Simulation summary

PBEsol ΔSCF on r²SCAN+rVV10 geometries predicts that an N atom (in C9H17N2Zr; bonded to 2 C and Zr, and to Hf of the surface) of the adsorbed product of the step O-H* + ZrCp(NMe2)3 → O-Zr(C5H5)(NMe2)2* + HNMe2 on amorphous HfO2 with 6.7 OH per nm² (coverage 0.84 per nm²) (remark: not checked against measurements; one small patch, and a learned potential made the glass; the product may have lower forms) has a N 1s CLS relative to gas-phase ZrCp(NMe2)3 reference (N bonded to 2 C and Zr, mean over 3 atoms) of -0.56 eV.